formula, space group, case, functional, remark, result, measured
Zr2TaSnSe8, Pm, "sheet, 1 layer", rVV10, -, electronic density of states near the Fermi level (within about 0.2 eV) 0.278 states/eV per atom, -
Pd3Pt2NiGe3, Pm, -, AM05, -, electronic density of states near the Fermi level (within about 0.4 eV) 0.273 states/eV per atom, -
Ge2Sn2SeSTe2, No. 6, -, PBE0, doubtful: it includes the strain energy of another functional's geometry, mixing enthalpy with respect to R3m GeSnSTe and R3m GeSnSeTe -1.316 meV atom⁻¹, -
SrSbO3, No. 12, -, LAK, doubtful: it includes the strain energy of another functional's geometry, ΔE_f -2.3 eV/atom, -
Si2CGe, No. 26, "lead incorporated on the silicon sublattice (site 1 of 4), on 1 of 16 sublattice sites", r2SCAN+SOC, doubtful: it includes the strain energy of another functional's geometry, energy of substitution 2.2 eV, -
Ga3AlN4(11-20), No. 160, film thickness 6.3 Å, DFT-HSE06, -, mean nearest-neighbour distance 1.858 Å; slab thickness between the outermost nuclei 4.825 Å; shortest interatomic distance d_min 1.783 Å, -
Ru2CoAl3, P4/mmm, "(101) surface, 5.6 Å film", DFT-r2SCAN, -, E_vac − E_F 4.2 eV, -
Sr2Au5Al5, No. 47, "silver incorporated on the gold sublattice (next to 6 Al), on 1 of 10 sublattice sites", r2SCAN+SOC, doubtful: it includes the strain energy of another functional's geometry, energy of substitution 0.8 eV, -
Ti3Ga2N, No. 213, -, vdW-DF, -, electronic density of states near the Fermi level (within about 0.4 eV) 0.727 states/eV per atom, -
Ta4IrCo(101), No. 124, film thickness 9.8 Å, DFT (LDA), -, E_vac − E_F 4.1 eV, -
MnPt5P, No. 123, "gold incorporated on the platinum sublattice (11-fold site), on 1 of 20 sublattice sites", PBEsol+DMFT, -, long-time d-shell moment in the paramagnet (maximum over sites) 4.151 μB; maximum equal-time d-shell moment 4.227 μB, -
CaNiSb2, No. 129, -, DFT-r2SCAN, doubtful, electronic density of states near the Fermi level (within about 0.2 eV) 0.497 states/eV per atom, -
cubic Y2O3, No. 206, "arsenic incorporated on the oxygen sublattice, on 1 of 24 sublattice sites", GW (G0W0@HSE06), -, theoretical largest energy gap near the Fermi level 2.580 eV; theoretical energy of the lowest unoccupied state relative to the highest occupied state 2.580 eV, undoped Y2O3 (Ia-3): band gap 5.6 eV (approximate value)
SrAl2Te4, P4/nbm, -, BLYP, doubtful: it includes the strain energy of another functional's geometry, ΔE_f -1.0 eV/atom, -
monoclinic VTe2, No. 12, "ultrathin sheet, 1L", r2SCAN+D3(BJ), -, electronic density of states near the Fermi level (within about 0.2 eV) 0.353 states/eV per atom; spin polarization around the Fermi energy 53.08 %; largest single-site spin moment (m_max) 1.621 μB, -
Cs2TlVSe4(100), No. 121, film thickness 12.7 Å, vdW-DF2, -, ionisation energy 5.3 eV, -